r2SCAN meta-GGA gives the (100) surface of OsS2 in Pnnm a surface energy of 1.7 J/m².
r2SCAN+rVV10 predicts that a (0001)-oriented surface of BiInS2 in R-3m has a surface energy of 0.3 J/m².